{"formula": "RbBr2Cl", "sg": "Cm", "xc": "r2SCAN", "remark": "doubtful: it includes the strain energy of another functional's geometry", "formation energy from the elements [eV atom⁻¹]": -1.20}
{"formula": "Sn5Ge3Si6", "sg": "P1", "case": "neutral Sn-on-Si antisite (next to 2 Ge, 1 Si and 1 Sn), 28-atom cell", "xc": "EV93", "calculated maximum gap around the Fermi energy [eV]": 0.380, "calculated HOMO-LUMO gap [eV]": 0.380}
{"formula": "Ce2Si7", "sg": "Cmmm", "case": "indium substituting for silicon (4-fold site), 1 in 28", "xc": "PBEsol", "electronic DOS in a window of about ±0.4 eV centered on the Fermi energy [states/eV per atom]": 1.069}
{"formula": "V3Sn", "sg": "P4/mmm", "xc": "r2SCAN", "a-axis length [Å]": 4.138, "c lattice constant [Å]": 3.517}
{"formula": "Co2CuAl2", "sg": "Fmmm", "xc": "BEEF-vdW", "electronic DOS in a window of about ±0.4 eV centered on the Fermi energy [states/eV per atom]": 0.715, "degree of spin polarisation around E_F [%]": -51.34, "highest spin magnetic moment among all atomic sites [Bohr magnetons]": 1.213}
{"formula": "Ca8Pd3Au3Zn2", "sg": "Fmm2", "xc": "optB88-vdW", "remark": "doubtful: it includes the strain energy of another functional's geometry", "enthalpy of mixing ΔH_mix from the Pmm2 end members Ca4Au3Zn and Ca4Pd3Zn [meV atom⁻¹]": -8.167}
{"formula": "Ag3Zn2F8", "sg": "C2/m", "xc": "PBEsol", "cell volume per atom [Å^3/atom]": 14.4}
{"formula": "SrLa5Ag6 (010)", "sg": "Cmmm", "case": "8.0 Å film", "xc": "r2SCAN", "electronic DOS in a window of about ±0.2 eV centered on the Fermi energy [states/eV per atom]": 1.052}
{"formula": "AgSb2F12", "sg": "P-1", "xc": "r²SCAN+D4", "electronic DOS in a window of about ±0.4 eV centered on the Fermi energy [states/eV per atom]": 0.209}
{"formula": "Hf2Sn (001)", "sg": "I4/mmm", "case": "14.4 Å film", "xc": "mBEEF", "surface energy per unit area [J/m2]": 2.66}
{"formula": "La5AgIn4 (101)", "sg": "P4/mmm", "case": "10.9 Å film", "xc": "r²SCAN+SOC", "electronic DOS in a window of about ±0.2 eV centered on the Fermi energy [states/eV per atom]": 1.122}
{"formula": "CuSe2Cl", "sg": "P21/c", "case": "sheet, 2 layers", "xc": "rVV10", "ionization potential (IP) [eV]": 5.68}
{"formula": "Ni2Cu", "sg": "C2/c", "xc": "HSE06", "net spin moment [μ_B/atom]": 0.58}
{"formula": "ZrSi2", "sg": "P21/m", "xc": "PET-OMAD-S (machine-learned potential)", "Hill shear modulus [GPa]": 93.69, "VRH-averaged elastic modulus E [GPa]": 225.4, "isotropic Poisson ratio (VRH)": 0.203, "isotropic aggregate V_P [km/s]": 7.087, "aggregate shear-wave velocity V_S [km/s]": 4.327, "elastic Debye temperature θ_D [K]": 561.0, "measured": "ZrSi2 (Cmcm): Young's modulus 234.8 GPa (ceramic, 293 K, hot pressed, grain size 20-30 um), Poisson's ratio 0.22, Debye temperature 678 K"}
{"formula": "In2BiTe (001)", "sg": "Cmcm", "case": "12.3 Å film", "xc": "r²SCAN+D4", "surface energy per unit area [J/m2]": 0.29}
{"formula": "TaVGe", "sg": "Pnma", "xc": "PET-OMAD-S (machine-learned potential)", "bulk modulus B_0 [GPa]": 192}